r2SCAN+rVV10, from the optical spectrum run on I2SbY2 [P-3m1, trigonal] finished: Drude plasma frequency = 3.04 eV
r2SCAN, from the optical spectrum run on PtSr [P63/mmc, hexagonal] finished: Drude plasma frequency = 3.44 eV
r2SCAN, from the optical spectrum run on Ba2Bi3KO9 [P-3m1, trigonal] finished: Drude plasma frequency = 3.74 eV
r2SCAN, from the optical spectrum run on Nb5Te4 [I4/m] finished: Drude plasma frequency = 2.79 eV
r2SCAN, from the optical spectrum run on BLi5Pt3 [P-62m, hexagonal] finished: Drude plasma frequency = 3.95 eV
PBE, from the optical spectrum run on BaIn3 [Pm-3m, cubic], wavelength: 633, thickness: 10 finished: Drude plasma frequency = 5.55 eV
r2SCAN+rVV10, from the optical spectrum run on BiHgLi6 [P-6m2, hexagonal] finished: Drude plasma frequency = 3.51 eV
r2SCAN, from the optical spectrum run on CRh6Sc2 [Fm-3m, cubic] finished: Drude plasma frequency = 5.18 eV
r2SCAN, from the optical spectrum run on AuK2 [I4/mcm, tetragonal] finished: Drude plasma frequency = 2.64 eV
r2SCAN, from the optical spectrum run on InTe2 [P-3m1, trigonal] finished: Drude plasma frequency = 5.53 eV
PBEsol, from the optical spectrum run on CaHgNa [Pnma, orthorhombic], wavelength: 350, thickness: 10 finished: Drude plasma frequency = 3.97 eV
r2SCAN, from the optical spectrum run on AcTe [P63/mmc] finished: Drude plasma frequency = 2.50 eV
r2SCAN, from the optical spectrum run on β-Bi2Pd finished: Drude plasma frequency = 6.27 eV
r2SCAN, from the optical spectrum run on GaIn3Sn [P21/m, monoclinic], wavelength: 633, thickness: 10 finished: Drude plasma frequency = 7.82 eV
r2SCAN, from the optical spectrum run on Be2CaPd2 [I4/mmm, tetragonal] finished: Drude plasma frequency = 5.31 eV
r2SCAN, from the optical spectrum run on Li2MgPd [Fm-3m, cubic] finished: Drude plasma frequency = 6.78 eV